DFT results

Compound; Space group; Method; Rise of pressure for each kelvin at fixed volume and 300 K by PBEsol [MPa/K]
Pa3ZrS4; Pm-3m; DFT-PBEsol; 3.39
KLi2NbO4; Ama2; DFT-PBEsol; 2.92